Q: What does r2SCAN, against HSE06's band edges give for Sb on Te's site in SiTe2 in I-42d?
A: The position of the defect's donor level below E_CBM is 1.62 eV, the acceptor ionization energy ΔE_A from the valence band edge is 1.66 eV, the deepest defect transition level, from the nearer of the VBM and CBM is 0.64 eV, the E_peak of the acceptor emission is 1.43 eV and the classical capture barrier height in the configuration coordinate diagram is 2.14 eV.

Task: estimate the r2SCAN result for Bi3SnTa3WO16 in P-1.
Answer: bulk modulus B 101 GPa

Task: estimate the r2SCAN result for Sr2(SO4)2·H2O in P31.
Answer: shear modulus 26 GPa and elastic modulus 65 GPa

Task: estimate the r2SCAN result for Os2Be2SiPH in P1.
Answer: net magnetic moment μ 0.0 Bohr magnetons per atom

Task: estimate the r2SCAN result for ZnScGaO4 in P2/m.
Answer: bulk modulus B 176 GPa

Q: What does r2SCAN give for CsBaSiTe3 in C2/m?
A: The shear modulus is 8 GPa and the elastic modulus is 20 GPa.

Q: What does HSE06 give for Al2OTe2 in P-3m1?
A: The calculated smallest direct gap is 3.70 eV and the bandgap calculated with spin–orbit coupling (SOC) is 3.07 eV.

Task: estimate the HSE06 result for Si5O4Se6 in C2221.
Answer: calculated band gap 3.5 eV

Q: What does PBEsol give for the (112) facet of SrTi2N3 in Immm?
A: The specific surface energy is 1.8 J m⁻².

Task: estimate the r2SCAN result for Ti3Ga2N2 in P-3m1 (no spin).
Answer: mean atomic volume 13 Å^3/atom

Q: What does r2SCAN give for the (150) facet of Ti2Si in Immm?
A: The specific surface energy is 2.0 J m⁻².

Task: estimate the r2SCAN result for Pt11Ge6 in Imm2.
Answer: shear modulus 36 GPa and elastic modulus 103 GPa